First-principles data

Formula & Space group & System & Method & Remark & Result \\
\hline
AgAl5 & C2/m, #12 & - & r2SCAN+rVV10 & - & D(E) averaged from about 0.4 eV below to about 0.4 eV above E_F 0.356 states/eV per atom \\
Cu2SiO4 & I-42d, #122 & (001) in-plane biaxial strain of +1.6%, no out-of-plane cell relaxation & r2SCAN+D4 & - & D(E) averaged from about 0.4 eV below to about 0.4 eV above E_F 0.400 states/eV per atom; spin polarization around the Fermi energy -80.41 %; largest local magnetic moment (spin contribution) 0.701 μB; strain energy E_s 5.772 meV atom⁻¹; avg. in-plane stress (+ = tension) 5.038 GPa \\
ZrTi2Co6Ge3 & Immm, #71 & - & SOGGA11 & - & D(E) averaged from about 0.4 eV below to about 0.4 eV above E_F 0.592 states/eV per atom; spin polarization around the Fermi energy -7.20 %; largest local magnetic moment (spin contribution) 1.024 μB \\
Y4HfZrN6 & C2/m & - & optB88-vdW & - & D(E) averaged from about 0.4 eV below to about 0.4 eV above E_F 0.196 states/eV per atom \\
TaMnRu2 & P4/mmm, #123 & - & r2SCAN & - & D(E) averaged from about 0.4 eV below to about 0.4 eV above E_F 0.487 states/eV per atom; spin polarization around the Fermi energy 64.74 %; largest local magnetic moment (spin contribution) 3.778 μB \\
WTiMo2S8 & P-6m2, #187 & - & rVV10 & - & D(E) averaged from about 0.4 eV below to about 0.4 eV above E_F 0.164 states/eV per atom; VRH shear modulus G 30.93 GPa; E_VRH 78.27 GPa; elastic constant C11 193.1 GPa; elastic constant C12 56.89 GPa; elastic constant C13 12.69 GPa \\
Ta2HfNbC2 & P-1, #2 & - & vdW-DF2 & doubtful: this method may have relaxed the cell to another structure than the given one & D(E) averaged from about 0.4 eV below to about 0.4 eV above E_F 0.566 states/eV per atom \\
Sc6TaO12 & R-3, #148 & - & optB88-vdW & doubtful: the average over energy may be far from the value at the Fermi level itself, and can even change the other way & D(E) averaged from about 0.4 eV below to about 0.4 eV above E_F 0.597 states/eV per atom \\
La2Zn2GeIn & Amm2, #38 & - & optB88-vdW & - & D(E) averaged from about 0.4 eV below to about 0.4 eV above E_F 0.664 states/eV per atom \\
IrRuO4 & Cmmm & 1 + 1 superlattice & HSE06 & - & D(E) averaged from about 0.4 eV below to about 0.4 eV above E_F 0.298 states/eV per atom \\
Nb3CN2 & Ima2 & - & BEEF-vdW & - & D(E) averaged from about 0.4 eV below to about 0.4 eV above E_F 0.289 states/eV per atom \\
TiVNb2O8 & Immm, #71 & - & PBEsol+SOC & - & D(E) averaged from about 0.4 eV below to about 0.4 eV above E_F 0.484 states/eV per atom; largest local magnetic moment (spin contribution) 1.842 μB; largest absolute orbital contribution to an atom's magnetic moment 0.051 μB \\
Zr4PtAg & P4/mmm & - & HSE06 & - & D(E) averaged from about 0.4 eV below to about 0.4 eV above E_F 0.456 states/eV per atom \\
MgLu3O & R-3m, #166 & in the MgGd3O lattice & OFR2 & - & D(E) averaged from about 0.4 eV below to about 0.4 eV above E_F 0.701 states/eV per atom \\
YScSb & P4/nmm, #129 & - & HSE06 & - & D(E) averaged from about 0.4 eV below to about 0.4 eV above E_F 0.620 states/eV per atom \\
La3Bi6SbAs2 & C2/m, #12 & -0.5% (010) biaxial strain & r2SCAN & - & D(E) averaged from about 0.4 eV below to about 0.4 eV above E_F 0.538 states/eV per atom; strain energy E_s 0.520 meV atom⁻¹; avg. in-plane stress (+ = tension) -0.572 GPa \\